First-principles data

Q: What does r2SCAN give for ScMgAl in P63/mmc?
A: The interband ε2 (3 eV) is 14 and the interband ε2 (5 eV) is 7.0.